First-principles data

When SrCaF4 (P4/mmm) is calculated with LDA (remark: doubtful: it includes the strain energy of another functional's geometry), the CaF₂–SrF₂ mixing energy (Fm3̄m endmembers as reference) is 15.70 meV per atom.